Simulation summary

## (010) orthorhombic MnVSbO₆ surface (Pbcn), terminated by 2 O over Mn
r2SCAN+U results
on-site magnetic moment μ of the outermost Mn atoms: 4.06 μ_B

## BaYFe2O5 (P4/mmm), (102) surface, ending in half a plane of O over O and O
r2SCAN+U results
on-site magnetic moment μ of the outermost Fe atoms: 3.24 μ_B

## (112̄0) hexagonal BaVS₃ surface (P6₃/mmc), terminated by S over BaVS
r2SCAN meta-GGA results
on-site magnetic moment μ of the outermost V atoms: 0.91 μ_B

## (010) monoclinic BaMo₂(P₂O₇)₂ surface (C2/c), terminated by 2 O (out of 6 O) over half a layer of Ba, 2 P, 4 O (out of 6 O) and 2 O
r2SCAN+U results
on-site magnetic moment μ of the outermost Mo atoms: 1.72 μ_B

## Pb2CrF7 (P21/c), (011) surface, ending in F over F, F, Cr, F, Pb and F
r2SCAN+U results
on-site magnetic moment μ of the outermost Cr atoms: 2.30 μ_B

## (010) β-AgCuPO₄ surface, terminated by AgCuO₂ over O
r2SCAN meta-GGA results
on-site magnetic moment μ of the outermost Cu atoms: 0.55 μ_B

## (100) orthorhombic yttrium cobalt germanide Y₃Co₂Ge₃ surface (Cmcm), terminated by Y₃Co₂Ge₃ over Y₃Co₂Ge₃
r2SCAN meta-GGA results
on-site magnetic moment μ of the outermost Co atoms: 1.77 μ_B

## (113̄) double perovskite NaNd₂IrO₆ surface, terminated by O over 2 O
r2SCAN meta-GGA results
remark: 4f moments left out
on-site magnetic moment μ of the outermost Ir atoms: 0.89 μ_B

## (0001) rhombohedral nickel ruthenium fluoride NiRuF₆ surface (R3̄), terminated by half a layer of Ni over 3 F
r2SCAN+U results
on-site magnetic moment μ of the outermost Ni atoms: 1.72 μ_B
on-site magnetic moment μ of the outermost Ru atoms: 1.07 μ_B

## (101̄1) trigonal nickel platinum oxide NiPt₂O₆ surface (P3̄1m), terminated by O over O and Pt
r2SCAN meta-GGA results
on-site magnetic moment μ of the outermost Ni atoms: 1.59 μ_B

## (110) orthorhombic chromium fluoride CrF₅ surface (Pbcm), terminated by F over 2 F
r2SCAN+U+rVV10 results
on-site magnetic moment μ of the outermost Cr atoms: 0.83 μ_B

## (011̄2) rhombohedral intermetallic Y₂Co₁₇ surface (R3̄m), terminated by half a layer of Co over YCo
r2SCAN meta-GGA results
on-site magnetic moment μ of the outermost Co atoms: 2.06 μ_B